r2SCAN+rVV10 run on W2O2Cl3F3 in Pm finished: mean distance from Cl to its nearest neighbour = 2.278 Å
DFT (r2SCAN) run on Pd₂GeSb in Pmc2₁ finished: calculated band gap = 0.00 eV
hybrid DFT (HSE06) run on Ni₁₀SiGe in P1̄ (remark: doubtful) finished: volume = 11.1 Å³ per atom
MS0 run on Cu₃AuSn₂ in P3̄m1 finished: density of states within about 0.2 eV of the Fermi level = 0.335 states/eV per atom
DFT (PBEsol) run on GaAu₂Sb in R3̄m finished: calculated band gap = 0.00 eV
vdW-DF-cx run on Nb6Cr in C2/m finished: volume = 16.8 Å³ per atom
DFT (r2SCAN) run on Cs₂NiF₅ in P4/mmm finished: calculated band gap = 1.46 eV
HSE06+D3 run on Tl₄H₄Te₃Se in P1 finished: density = 6.021 g/cm³, mean distance to the nearest neighbour = 2.127 Å, lattice constant a = 4.379 Å, lattice constant b = 7.553 Å, lattice constant c = 11.48 Å, mean distance from Se to its 9 nearest neighbours = 3.283 Å
HISS run on Mg₂Pb₂SnS₅ in R3m finished: calculated smallest direct gap = 1.446 eV
DFT (PBEsol) run on TiNiCuSi₂ in I4̄m2 finished: phonon-limited resistivity at 300 K = 16.6 μΩ cm
DFT (PBEsol) run on PbZnSnS₃ in P3m1 finished: density = 6.202 g/cm³, mean distance to the nearest neighbour = 2.679 Å, lattice constant a = 3.904 Å, lattice constant c = 9.887 Å, mean distance from the Zn site to its 6 nearest neighbours = 2.623 Å
DFT (LDA) run on TaPtGa in F-43m finished: formation energy = -0.59 eV per atom